Simulation summary

Task: estimate the r2SCAN result for ScMgPt2 [Cmmm].
Answer: occupation n_3d per Sc atom 1.9, EF-referenced center of mass of the occupied Sc 3d partial DOS -3.33 eV, occupation n_5d per Pt atom 9.2 and EF-referenced center of mass of the occupied Pt 5d partial DOS -3.78 eV